crystal & space group & theory & result \\
\hline
Ti3N2S3 & Cmcm & HSE06 hybrid DFT & computed least direct gap 2.22 eV; density 2.45 g/cm³; energy above competing phases 255 meV/atom \\
CdSnBi2 & I-42d & r2SCAN+rVV10 & net magnetic moment 0.00 μB/atom \\